Computed values

Within LAK on r2SCAN geometries, a Ga atom (bonded to 5 O; 3.87 Å from the defect) at an O vacancy holding two H (charge 0; as two H on metals; the missing O was bonded to 1 In and 2 Ga; nearest metals Ga at 2.0 Å, In at 2.0 Å, Ga at 2.4 Å, Ga at 3.0 Å and Ga at 3.2 Å) in In-Ga-O in the amorphous phase (In:Ga at. ratio 1:5) (remark: such values missed their lab check; a learned potential made the glass) is found to have a NQCC C_Q for Ga-71 of 11.8 MHz.

A Ga atom (bonded to 5 O; to 4 O without the defect; 3.74 Å from the defect) at interstitial H (charge -1; as H on metal; nearest metals Ga at 1.5 Å, Ga at 2.4 Å, Ga at 3.1 Å, Ga at 3.2 Å and Ga at 3.3 Å) in a-Ga₂O₃ was studied in r²SCAN (remark: such values missed their lab check; a learned potential made the glass; usually not the lowest form at this charge), where its NQCC C_Q for Ga-71 equals 18.8 MHz and its EFG tensor asymmetry equals 0.83.

Within LAK on r2SCAN geometries, a Ga atom (bonded to 5 O; 3.75 Å from the defect) at an O vacancy (charge 0; the missing O was bonded to 2 In, 1 Ga and 1 Zn; nearest metals Zn at 1.4 Å, In at 1.8 Å, In at 2.3 Å, Ga at 2.7 Å and Ga at 3.8 Å) in amorphous multicomponent oxide with In, Ga and Zn cations in a mole ratio of 2:3:1 (remark: such values missed their lab check; a learned potential made the glass) is found to have a NQCC C_Q for Ga-71 of -12.3 MHz.